DFT results

Task: estimate the HISS result for the (11-20) surface plane of YbPt2B (ytterbium platinum boride) (space group P6_222) (t_film = 6.2 Å) (remark: doubtful: it includes the strain energy of another functional's geometry).
Answer: γ_surf 1.57 J/m^2

Q: What does r2SCAN meta-GGA give for the (111) surface plane of Rb2NbCl6 (rubidium niobium chloride) (space group Fm-3m) (t_film = 23.0 Å)?
A: The γ_surf is 0.09 J/m^2.

Task: estimate the DFT (PBEsol) result for the (11-20) surface plane of MgCdHg2Te4 (magnesium cadmium mercury telluride) (space group R3m) (t_film = 6.9 Å).
Answer: γ_surf 0.26 J/m^2

Task: estimate the MACE-MPA-0 (machine-learned potential) result for the ordered Ba0.5Sr0.5Cl2(11-20) surface (space group R-3m) (t_film = 5.0 Å).
Answer: γ_surf 0.19 J/m^2

Task: estimate the DFT (PBEsol) result for the (11-20) surface of AgSn2Sb (space group R-3m) (6.3 Å film) (remark: doubtful: the cell's symmetry or starting geometry may have kept it from a lower structure).
Answer: γ_surf 0.59 J/m^2

Task: estimate the DFT-LDA result for the (10-10) surface plane of YAuSi (yttrium gold silicide) (space group P-62m) (t_film = 18.0 Å) (remark: doubtful: it includes the strain energy of another functional's geometry).
Answer: γ_surf 1.93 J/m^2

Task: estimate the DFT (PBEsol) result for the (001) surface plane of TaRh2 intermetallic (space group Pnma) (t_film = 16.5 Å).
Answer: γ_surf 2.53 J/m^2

Task: estimate the HSE06 hybrid DFT result for the (010) surface plane of SrZn2Al5 intermetallic (space group Immm) (t_film = 11.0 Å) (remark: doubtful: it includes the strain energy of another functional's geometry).
Answer: γ_surf 0.87 J/m^2

Task: estimate the optPBE-vdW result for the (100) surface plane of Na2CrO4 (sodium chromium oxide) (space group I-42m) (t_film = 8.3 Å) (remark: doubtful: it includes the strain energy of another functional's geometry).
Answer: γ_surf 0.40 J/m^2

Q: What does HSE06 hybrid DFT give for the (0001) surface plane of VPt3 intermetallic (space group P6_3/mmc) (t_film = 8.9 Å) (remark: doubtful: it includes the strain energy of another functional's geometry)?
A: The γ_surf is 1.53 J/m^2.

Q: What does optB88-vdW give for the (001) surface plane of LaIrAl2 intermetallic (space group Cmcm) (t_film = 14.6 Å) (remark: doubtful: it includes the strain energy of another functional's geometry)?
A: The γ_surf is 1.47 J/m^2.

Task: estimate the SevenNet-l3i5 (machine-learned potential) result for the (110) surface plane of Sc4Rh3Cu intermetallic (space group P4/mmm) (t_film = 9.0 Å).
Answer: γ_surf 1.10 J/m^2